Simulation summary

Compound; Case; Method; Remark; Segregation energy from the ninth to the fourth atomic layer (between the dimer rows), negative if favourable [eV]
Cl-terminated Ge(001)-(2×1); neutral Bi atom on Ge's site, 1.28 nm² supercell; HSE06-D3(BJ)//r2SCAN+rVV10; "r2SCAN+rVV10 missed its lab check; its electronic state is in doubt"; -0.19